Calculated properties

Compound & Functional & Remark & top of the proposed energy profile, with the gas-phase reactant as the zero of energy [eV] \\
\hline
the reaction SiBr4* → SiBr3* + Br* on Mo(110) & rev-vdW-DF2 & this method missed its lab check; it probably has a faster way to split; no saddle, as the path falls straight to the products; a reactant or product has no intact minimum; further bonds break past the saddle & -4.01 \\